Crystal, System, Functional, Remark, Reactive adsorption energy from the gas (negative if exothermic) [eV]
SiCl4 adsorbed on amorphous HfO2 with 6.7 OH per nm², "coverage 0.84 per nm², reacted: split into SiCl3 (on O) and Cl (on Hf), 1 Si-Cl bond opened", rev-vdW-DF2//r²SCAN+rVV10, "not checked against measurements; one small patch, and a learned potential made the glass; other products may be lower", -1.70
HCOOH/a-Al2O3 with 7.2 surface OH groups per nm², "coverage 0.90 per nm², reacted: split into CHO2 (on Al) and H (on O), 1 O-H bond opened", RPBE-D3//r²SCAN+rVV10, "not checked against measurements; one small patch, and a learned potential made the glass; the surface is metastable, as it has a lower form; other products may be lower", -1.11
"H2O2 adsorbed on bare θ-TaN(0001), ending in Ta", "coverage 1.12 per nm², reacted: split into 2 × OH (on Ta), 1 O-O bond opened", RPBE, "the same calculation in r2SCAN+rVV10 missed its lab check; the surface is metastable, as it has a lower form", -7.25
SiMe3(NMe2) adsorbed on bare β-Si3N4(0001), "coverage 0.67 per nm², reacted: split into SiC4H11N (on N and Si), H (on N) and CH3 (on Si), 1 Si-C and 1 C-H bonds opened", rev-vdW-DF2//r²SCAN+rVV10, "not checked against measurements; the surface is metastable, as it has a lower form; other products may be lower", -5.00